According to r2SCAN+D4, Zn2CdSe3 (Cmc21, #36) has a ΔH_mix relative to CdSe (P63mc) and ZnSe (P63mc) of 2.197 meV/atom.
At the hybrid DFT (HSE06) level, Zn5CdSe6 (P31m, #157) (remark: doubtful: it includes the strain energy of another functional's geometry) shows a ΔH_mix relative to CdSe (P63mc) and ZnSe (P63mc) of 5.165 meV/atom.